Task: estimate the DFT-PBEsol result for diffusion of Cl along the coincidence interface between Ir(111) and N-terminated TiN(111) (near-coincidence 16:13 cell, rotated through 13.9°, TiN layer under 0.8% and 0.8% in-plane strain) (remark: the same calculation in r2SCAN missed its lab check; an idealized interface).
Answer: migration energy of the Cl–vacancy pair on Ir sites along [-101] 2.78 eV, migration energy of the Cl–vacancy pair on Ir sites along [1-21] 2.78 eV, Cl interstitial(cy) migration barrier along [-101] 1.82 eV and Cl interstitial(cy) migration barrier along [1-21] 1.82 eV

Q: What does DFT-PBEsol give for diffusion of chlorine along the Σ3 (111)[1-10] symmetrical tilt grain boundary in face-centered cubic iridium (remark: the same calculation in r2SCAN missed its lab check)?
A: The migration energy of the Cl–vacancy pair on Ir sites along [1-10] is 3.09 eV and the migration energy of the Cl–vacancy pair on Ir sites along [11-2] is 3.09 eV.